crystal & symmetry & functional & elastic stiffness constant C11 [GPa] & elastic stiffness constant C12 [GPa] & elastic stiffness constant C13 [GPa] & elastic stiffness constant C33 [GPa] & elastic stiffness constant C44 [GPa] & elastic stiffness constant C66 [GPa] \\
\hline
tetragonal Nb5W4 & I4/mmm, no. 139 & r2SCAN & 355 & 164 & 161 & 378 & 54.3 & 51.5 \\